Crystal  Space group  System  Functional  Remark  Surface energy γ [J m-2]
Sr<sub>2</sub>SbSnP  P2<sub>1</sub>/m  (010) slab, film 4.4 angstroms in thickness  r²SCAN+SOC  doubtful: it includes the strain energy of another functional's geometry  0.53